* trigonal AlLuTeO₆ (P312, No. 149): DFT-r2SCAN heat of formation -2.57 eV/atom
* monoclinic MgNa₂GeS₄ (Pc, No. 7): r²SCAN+rVV10, for one domain at 0 K magnitude of d33 along [001] 34.8 pC/N
* tetragonal GaFeCu₂S₄ (I4̄, No. 82): r²SCAN+rVV10 maximum eigenvalue of the hole effective-mass tensor 1.63 m_e, energy separation to the next band at the valence band maximum 0.20 eV, minimum CB to CB+1 separation ΔE_min around the CBM 0.24 eV, minimum energy spacing between the highest and second-highest valence bands near the band edge 0.13 eV
* orthorhombic Ag₂LiNaTe₂ (Pmc2₁, No. 26): r²SCAN+rVV10 heat of formation -0.60 eV/atom
* cubic AgK₃O (Pm3̄m, No. 221): r²SCAN+rVV10 heat of formation -0.64 eV/atom
* trigonal Nb₃TeCl₇ (P3̄m1, No. 164): r²SCAN+rVV10 heat of formation -1.55 eV/atom
* rhombohedral AlGaZn₂Pd₄ (R3̄m, No. 166): r²SCAN+rVV10 crystallographic density Dx 9.69 g/cm^3, energy relative to the most stable decomposition products 22 meV per atom, E_coh 4.15 eV/atom, DOS at the Fermi level 0.34 per eV per atom
* trigonal AgLi₂Br₂Cl (P3̄m1, No. 164): DFT-r2SCAN magnetic moment 0.00 μB/atom
* chalcopyrite GaLiTe₂: r²SCAN+rVV10 calculated smallest valence-to-conduction band separation at the same k-point 2.22 eV [expt.: band gap 2.31 eV (chalcopyrite)]
* cubic Ti₃CuO₃ (Pm3̄m, No. 221): DFT-r2SCAN V/N 10.7 Å3/atom
* orthorhombic CuNa₂P (Cmcm, No. 63): rev-vdW-DF2 crystallographic density Dx 2.99 g/cm^3, energy relative to the most stable decomposition products -39 meV per atom
* tetragonal Mn₄KSbSe₃ (I4mm, No. 107): r²SCAN+rVV10 V/N 24.5 Å3/atom